According to HSE06 ΔSCF on r2SCAN geometries, a vacancy of O next to a vacancy of O in wurtzite BeO (P63mc) (charge 0, atom: Be with 2 O at 1.65 Å, 1.6 Å from the defect) (remark: such values missed their lab check, which had only other elements) has a ΔBE(Be 1s) vs. defect-free bulk of -0.94 eV.